At the DFT (PBEsol) level, high-temperature clinoenstatite (MgSiO3) in C2/c (pressurized to 2.5 GPa) shows a relative enthalpy ΔH vs. the Cm polymorph of -304.1 meV atom⁻¹.